{"formula": "bare (0001) face of beta-Si3N4", "case": "C atom (bonded to 3 H and N; C-N 1.48 Å; one of 4 alike) of intact adsorbed ZrCp(NMe2)3, coverage 0.67 per nm²", "xc": "PBEsol ΔSCF on r2SCAN+rVV10 geometries", "remark": "its lab check passed, but had no case like this; the surface is metastable, as it has a lower form; partly dissociated, with a bond stretched by over 18%", "binding energy Eb of the carbon 1s level with respect to the vacuum level of the surface without adsorbates (calibrated to one measured line) [eV]": 290.63}
{"formula": "reaction AlCpCl* → AlCl* + (Cp)* on Al-terminated NiAl(100)", "xc": "harmonic transition-state theory on optB88-vdW//rev-vdW-DF2", "remark": "the same calculation in rev-vdW-DF2 missed its lab check on barriers; an adsorbate's ring lies on the surface, and has nearly left its metal", "decadic logarithm of the forward rate coefficient in s⁻¹ at 200 °C": 3.0, "decadic logarithm of the forward rate coefficient in s⁻¹ at 300 °C": 4.9, "decadic logarithm of the forward rate coefficient in s⁻¹ at 400 °C": 6.3}